DFT results

formula	symmetry	case	theory	electron work function [eV]
Mg6PtGa2	P-62m	(10-10) surface plane, 20.1 Å slab	r2SCAN	3.9